Simulation summary

crystal, symmetry, method, result
larsenite (PbZnSiO4), -, r²SCAN, occupation n_6s per Pb atom 1.8; band center ε_6s − E_VBM of occupied Pb states -5.25 eV; occupation n_6p per Pb atom 0.9; band center ε_6p − E_VBM of occupied Pb states -2.87 eV; occupation n_3d per Zn atom 9.9; band center ε_3d − E_VBM of occupied Zn states -4.37 eV
Ru2MnAl, P4/mmm, r²SCAN, width of the photon-energy range with hyperbolic dispersion 0.00 eV; mean imaginary part of the interband dielectric function from 800 to 2500 nm 36
Ta4CoSi, "I422, #97", r²SCAN, average volume per atom 15.7 Å³/atom
magnesium molybdate, "Cmcm, #63", r2SCAN + SOC, valence-band spin splitting 0.00 meV; linear-in-k valence-band spin-splitting parameter 0.00 eV Å; CB spin splitting 0.00 meV; conduction-band spin-splitting constant α 0.00 eV Å